Formula  Symmetry  System  Method  Shortest interatomic distance to Ta in the bulk crystal [Å]  Löwdin charge of Ta in the bulk [e]  Local magnetic moment of Ta in the bulk host (Hirshfeld partitioning) [μ_B]
Ni  Fm-3m, No. 225  Ni-site Ta impurity at the edge dislocation (b = 1/2⟨110⟩), Burgers vector b = 1/2⟨110⟩, ξ = ⟨112⟩, glide on (111), linear defect density of 1 per 8.7 Å  RPBE  2.55  -0.16  0.19